Calculated properties

Crystal; Symmetry; Case; Theory; Remark; Result
reaction Al(N(CH3)2)2(Me-amd)* → Al(N(CH3)2)2* + Me-amd* on Al/Cu-terminated η2-CuAl(001) (axes b < c < a); -; Me-amd: N,N'-dimethylacetamidinate; harmonic transition-state theory on optB88-vdW//rev-vdW-DF2; "the same calculation in rev-vdW-DF2 missed its lab check on barriers; the barrier may be too low, as DFT didn't follow the whole path"; "log10 kf(200 °C) in s⁻¹ 5.6; log10 kf(300 °C) in s⁻¹ 7.1; log10 kf(400 °C) in s⁻¹ 8.2; log10 of the reverse rate coefficient in s⁻¹ per surface site at 300 °C, for unit coverages of the reacting species 1.0; log10 of the fraction of gas-phase collisions with the surface that lead to reaction at 300 °C 0.0"
reaction Si2H6* → 2 SiH3* on Ni/Si-terminated NiSi(111) precovered with 1.9 Me-amd per nm²; -; 1.54 nm² cell, Me-amd: N,N'-dimethylacetamidinate; optB88-vdW//rev-vdW-DF2; "not checked against measurements; an adsorbed state may be short-lived; the layer rearranges into a higher form than its reference, and a lower one may exist; the search may have missed a lower arrangement of the layer"; reaction energy for separately adsorbed reactants and products -0.94 eV
Cl diffusion along the Σ5(210)[001] STGB in fcc Rh; -; -; PBEsol; the same calculation in r2SCAN missed its lab check; "energy difference between substitutional Cl and the most stable state of Cl there 0.00 eV; E(Cl_Rh + V_Rh pair) − E(most stable Cl state there) 0.55 eV; relative energy of the Cl interstitial or interstitialcy, referenced to the most stable Cl state there 0.61 eV"
α-cristobalite SiO2(101) with 4.9 single silanols per nm²; -; "reaction O-SiH2(SiH3)* + NH3 → O-SiH2(NH2)* + SiH4 (co-reactant's ligand exchange; following O-H* + Si3H8 → O-SiH2(SiH3)* + SiH4; the grafted Si is bonded to one O of the surface), 1.63 nm² cell"; HSE06-D3(BJ)//r2SCAN+rVV10; "r2SCAN+rVV10 missed its lab check on barriers; a higher saddle may lie on the way"; "ΔE‡ relative to the adsorbed reactants 1.58 eV; energy of the transition state with respect to the infinitely separated reactants 0.82 eV; backward activation energy from the adsorbed product complex 1.61 eV"
ZrHfO4; Pc; (Si_{Hf} + W_{Hf}) complex, polar orthorhombic phase, Hf and Zr in alternate (001) planes, charge -1, spin 3/2, about C1 symmetry, nucleus: Zr with 7 O at 2.06 to 2.30 Å, 3.34 Å from the atom with the most spin; DD-PBE0 on HSE06 geometries; "hardly checked against measurements for such a metal; the isotropic part is numerically unsure by about 3 MHz; the isotropic part lacks core polarization"; isotropic ⁹¹Zr HFCC -6.30 MHz
Ni2Si; Pnma; substrate-free layer, 0.37 nm thick, parallel to the (010) plane, 2-layer slab at 300 K, current in the [001] direction; PBEsol on rescaled r2SCAN geometries; not checked against measurements; "ballistic-limit G/W (chemical potential shift Δμ = -0.2 eV) 5.05 G₀/nm; ballistic-limit G/W (chemical potential shift Δμ = -0.1 eV) 4.92 G₀/nm; ballistic-limit G/W (chemical potential shift Δμ = +0.1 eV) 5.15 G₀/nm; ballistic-limit G/W (chemical potential shift Δμ = +0.2 eV) 4.36 G₀/nm"
amorphous In-Zn oxide (In:Zn = 2:1); -; "In atom (bonded to 5 O; 3.51 Å from the defect) at an O vacancy (charge 0; the missing O was bonded to 3 In; nearest metals In at 1.6 Å, In at 2.0 Å, In at 2.4 Å, Zn at 3.1 Å and In at 3.5 Å)"; r2SCAN; "such values missed their lab check, which had only other elements; a learned potential made the glass"; "nuclear quadrupole interaction constant C_Q(¹¹⁵In) -201 MHz; EFG asymmetry parameter η 0.34"
amorphous Ga-Zn mixed oxide with a molar Ga-to-Zn ratio of 1:1; -; "O atom (bonded to 2 Ga and 1 Zn; 2.90 Å from the defect) at an O vacancy holding one H (charge +1; as H on metal; the missing O was bonded to 2 Ga and 1 Zn; nearest metals Zn at 1.9 Å, Ga at 2.0 Å, Ga at 3.1 Å, Zn at 3.3 Å and Zn at 3.5 Å)"; LAK on r2SCAN geometries; "such values missed their lab check; a learned potential made the glass"; nuclear quadrupole coupling constant C_Q of ¹⁷O 4.97 MHz
a-Si3N4 (NH2 areal density = 4.3 nm⁻², NH areal density = 4.3 nm⁻²); -; etch step (*N)2(*NH)SiF + HF(g) + HF(g) → (*N)2SiF2 + *NH2 + HF(g) (HF breaking the Si-N back bond (to *NH), with a second HF as the proton's relay), cleavage of the 1.70 Å bond of the Si initially coordinated by F at 1.61 Å and N at 1.70, 1.78 and 1.82 Å, cell area 1.16 nm²; rev-vdW-DF2//r2SCAN+rVV10; "not checked against measurements; a proton is already shared or passed in the adsorbed state; one patch of a glass that a learned potential made; one site of one small amorphous model; the surface is metastable, as it has a lower form"; E_coads (both molecules before reaction, negative when bound) -1.74 eV
amorphous Ga-Zn mixed oxide with a molar Ga-to-Zn ratio of 1:5; -; "Zn atom (bonded to 4 O; 3.82 Å from the defect) at interstitial H (charge -1; as a hydroxyl; nearest metals Zn at 2.3 Å, Zn at 2.5 Å, Zn at 2.8 Å, Zn at 3.0 Å and Zn at 3.4 Å)"; r2SCAN; "not checked against measurements; a learned potential made the glass; metals trap two of the electrons, and in HSE06 such forms are almost never as stable as charge +1; includes a lasting rearrangement of the glass; without the cell's charged background, about 0.2 eV higher per unit of positive charge; with the core hole its sign may differ"; "initial-state Zn 1s core-level shift (CLS) from the mean Zn binding energy in the defect-free film 0.28 eV; Zn 1s binding energy shift in the initial-state approximation, relative to the same atom without the defect -0.01 eV"
rutile SnO2; P42/mnm; Ta on Sn's site next to Zn on Sn's site, charge +1, spin 1, about C1 symmetry, nucleus: Sn with 6 O at 2.03 to 2.07 Å, 4.7 Å from the atom with the most spin; HSE06; -; N↑ − N↓ in the atom's Voronoi cell -0.001 electrons
hexagonal La2O3; -; Co_{La}, total magnetic moment 2 μB for q = -2 and 1 μB for q = -3; DD-r2SCAN; "it has rearranged away from the named sites; the host itself traps this carrier about as well"; "(-3/-2) level relative to the valence band maximum 5.57 eV; (-3/-2) level's depth below the conduction band minimum 0.47 eV"
amorphous SiO2 on amorphous InGaZnO4; -; "In atom (bonded to 4 O at 2.00 to 2.47 Å and 1 N at 2.15 Å; bonded to the added N; 0.1 Å into the amorphous SiO2 from the interface) at an O vacancy with added N (charge 0; spin moment 1 μB; 1.3 Å into the amorphous InGaZnO4 from the interface) in a stack"; HSE06 ΔSCF; "atoms' shifts narrowly missed their lab check; one small model of the interface; the mean of any spin-split line"; In 3d BE shift vs. the same atom without the defect -0.07 eV
GaAs; -; (Zn_{Ga} + V_{As}) complex, net magnetization 1 μB (q = +1), 0 μB (q = 0), metastable geometry for q = 0; r2SCAN; "one charge is never the lowest (negative U); one charge would lose its carrier to a band; from an extrapolated curve; such values missed their lab check"; relaxation energy in charge state +1, from the equilibrium geometry of charge state 0 0.58 eV
GaF3(01-12) at its sixfold site; -; reaction Ga* + 3 F* + 2 Zn(C2H5)2(g) → Ga vacancy + GaF(C2H5)2(g) + 2 ZnF(C2H5)(g) at a top Ga atom (originally bonded to 6 F), 2.01 nm² cell; ωB97M-V//r2SCAN+rVV10; r2SCAN+rVV10 missed its lab check on which materials etch; net reaction energy per atom removed 3.49 eV
hydroxylated α-Al2O3(0001), with 15.3 bridging OH per nm²; -; "band of the bend of CH bonded to two C and Ru (mixed with the bend of OH bonded to two Al; the 5th highest in wavenumber of 5 such; 6 modes per cell) at the reacting site after the step O-H* + RuCp2 → O-Ru(C5H5)* + CpH, 1.4 nm² cell"; r2SCAN+rVV10; "not checked against measurements; the product may have lower forms"; IR intensity per cell with the field normal to the surface 100 km/mol
Ta4N3; I4/mmm; migration of the Au interstitial, defect rock salt, vacancies ordered; r2SCAN; -; "Bader charge on Au at the saddle point -1.24 e; local magnetic moment on Au in the transition state 0 Bohr magnetons; saddle-point relaxation volume 25.3 Å3; minimum Au-Ta distance at the transition state 2.31 angstrom; minimum Au-N distance at the transition state 2.64 angstrom"
single Ga atom on Se-deficient freestanding monolayer 1T-PtSe2, with a closest pair of Se atoms removed from the top and bottom surfaces; -; -; rev-vdW-DF2 on r2SCAN+rVV10 geometries; "not checked against measurements; leaving the opening costs more"; through-sheet diffusion barrier from where the atom lands 0.90 eV
monoclinic ZrO2; -; (Sr_{Zr} + Ta_{Zr}) complex, charge 0, spin 1/2, about C1 symmetry, nucleus: Ta with 7 O at 1.86 to 2.26 Å, part of the defect, 3.92 Å from the atom with the most spin; HSE06; "transition-metal guests' couplings missed their lab check; this charge is never the stable one; the PAW potential made test molecules' isotropic parts too large; the isotropic part lacks core polarization; in a test radical the isotropic part was over 25% off the all-electron value"; "A(¹⁸¹Ta) principal component (smallest in magnitude) -0.16 MHz; A(¹⁸¹Ta) principal component (intermediate in magnitude) -0.47 MHz; tantalum-181 principal hyperfine parameter of greatest magnitude -0.51 MHz"
amorphous Ga-Zn mixed oxide with a molar Ga-to-Zn ratio of 1:2; -; "O atom (bonded to 1 Ga and 3 Zn; 3.04 Å from the defect) at interstitial H (charge -1; as H on metal; nearest metals Zn at 1.7 Å, Zn at 1.8 Å, Zn at 2.7 Å, Zn at 3.0 Å and Zn at 3.3 Å)"; HSE06 on r2SCAN geometries; "such values missed their lab check; a learned potential made the glass; usually not the lowest form at this charge; includes a lasting rearrangement of the glass; the sign means little, as η is near 1"; nuclear quadrupole coupling constant C_Q of ¹⁷O 3.49 MHz
gaseous furan; -; -; binary-encounter-Bethe (BEB) theory on G0W0 levels//ωB97X-D3(BJ); not checked against measurements; "electron-impact ionization rate constant (Maxwellian EEDF, Te = 2 eV) 3.3e-16 m³/s; electron-impact ionization rate constant (Maxwellian EEDF, Te = 3 eV) 2.3e-15 m³/s; electron-impact ionization rate constant (Maxwellian EEDF, Te = 5 eV) 1.4e-14 m³/s; electron-impact ionization rate constant (Maxwellian EEDF, Te = 10 eV) 7.1e-14 m³/s"
Al(CH2CHCH2)(CH3)(a) → Al(CH3)(a) + CH2CHCH2(a) at the Al-terminated NiAl(100) surface; -; -; rev-vdW-DF2; this method missed its lab check; ETS − EIS, with the adsorbed reactant as initial state 0.05 eV
amorphous InGaZnO4; -; "O atom (bonded to 2 In, 1 Ga and 1 Zn; 3.66 Å from the defect) at an O vacancy holding one H (charge -1; as H on metal; the missing O was bonded to 3 In and 1 Zn; nearest metals In at 2.1 Å, In at 2.1 Å, In at 2.4 Å, Zn at 2.4 Å and Zn at 3.0 Å)"; HSE06 on r2SCAN geometries; "such values missed their lab check; a learned potential made the glass; it may ionize in a larger cell; metals trap two of the electrons, and in HSE06 such forms are almost never as stable as charge +1"; nuclear quadrupole coupling constant C_Q of ¹⁷O -3.78 MHz
Nb; Im-3m; under (110)[001] shear, all other stress components relaxed; PBEsol; "the same calculation in r2SCAN missed its lab check; in r2SCAN an instability sets in before the peak"; ideal shear strength (ISS) taken as the first peak in true stress 17.1 GPa
amorphous In-Zn mixed oxide with a molar In-to-Zn ratio of 1:3; -; "O atom (bonded to 2 In and 2 Zn; 3.92 Å from the defect) at an O vacancy with one H 3.5 Å away (charge -1; as H on metal; the missing O was bonded to 1 In and 3 Zn; the metals nearest to the vacant site are Zn at 1.5 Å, Zn at 2.0 Å, Zn at 2.1 Å, In at 2.1 Å and In at 3.5 Å)"; HSE06 on r2SCAN geometries; "such values missed their lab check; a learned potential made the glass; it may ionize in a larger cell; metals trap two of the electrons, and in HSE06 such forms are almost never as stable as charge +1; the sign means little, as η is near 1"; nuclear quadrupole coupling constant C_Q of ¹⁷O -2.76 MHz
ScAl3; Pm-3m; germanium atoms randomly occupying aluminum lattice sites, concentration 8% on the aluminum sublattice, 5.8 per 100 sites overall; PBEsol; -; "typical dNN(Ge–Ge) 3.38 angstrom; typical dNN(Ge→Sc) 2.81 angstrom; typical dNN(Ge→Al) 2.86 angstrom; typical dNN(Sc–Sc) 4.01 angstrom; typical dNN(Sc→Al) 2.86 angstrom; typical dNN(Al–Al) 2.85 angstrom"
In4AsP3; P-43m; Ar_{i}, atomically ordered alloy; HSE06; "the carriers may be the host's own; a lower state may be missing; a charge may not be stable; this method missed its lab check"; "most positive stable charge 2 e; lowest charge state that is stable 0.00 e"
amorphous multicomponent oxide with In, Ga and Zn cations in a mole ratio of 2:3:1; -; "Ga atom (neighbours O at 1.85, 1.87, 2.15 and 2.16 Å; H at 1.58 Å; nearest metal In at 3.29 Å; 1.58 Å from the defect) at an O vacancy holding two H (charge +2; as one H on metal and a hydroxyl; the missing O was bonded to 2 In and 2 Ga; nearest metals Ga at 1.9 Å, Ga at 2.4 Å, In at 2.5 Å, In at 3.0 Å and In at 3.4 Å)"; r2SCAN ΔSCF; "not checked against measurements; a learned potential made the glass; without the cell's charged background, about 0.2 eV higher per unit of positive charge"; Ga 2p XPS binding energy shift vs. the mean over Ga atoms in the defect-free film 0.15 eV
zinc-blende AlP; F-43m; interstitial K; DD-RSH-CAM + a hydrogenic model with r2SCAN's band mass; "a lower state may be missing; this method missed its lab check"; "(0/+1) level relative to the valence band maximum 2.44 eV; (0/+1) level's depth below the conduction band minimum 0.05 eV"
Co; P63/mmc; step edge parallel to [-12-10] (vicinal tilt toward (0001)) between (10-11) terraces, (20-23) vicinal slab, no reconstruction, step height 1 layer, terrace width 10.0 Å, short first interlayer spacing on the terrace, second-lowest-energy step-edge termination (PBEsol), minimum coordination number 7 at Co, evaluated at the Co site of coordination number 7 within 2.92 Å; PBEsol; -; "displacement Δz from the ideal bulk site along the outward normal of the vicinal surface -0.13 angstrom; mean bond strain with respect to the bulk crystal -2.1 %; occupied d-band center relative to the Fermi level -1.97 eV; atomic magnetic moment 1.77 Bohr magnetons"
germanium-doped P6₃mc InN with 2.78% substitution on the indium sublattice (8.9×10²⁰ dopant atoms/cm³); -; non-SOC calculation, ordered array of neutral impurities, host at its undoped r2SCAN lattice constants; HSE06 on r2SCAN geometries; not checked against measurements; "n/ND 1; calculated energy gap of the pure host crystal 0.660 eV"
amorphous In-Ga mixed oxide with a molar In-to-Ga ratio of 1:1; -; "O atom (bonded to 1 In and 2 Ga; 2.51 Å from the defect) at interstitial H (charge +1; as a hydroxyl; nearest metals Ga at 2.5 Å, In at 2.6 Å, Ga at 2.6 Å, Ga at 2.7 Å and In at 2.8 Å)"; r2SCAN; "not checked against measurements; a learned potential made the glass; includes a lasting rearrangement of the glass; without the cell's charged background, about 0.2 eV higher per unit of positive charge; with the core hole its sign may differ"; "initial-state O 1s core-level shift (CLS) from the mean O binding energy in the defect-free film 0.05 eV; O 1s binding energy shift in the initial-state approximation, relative to the same atom without the defect 0.04 eV"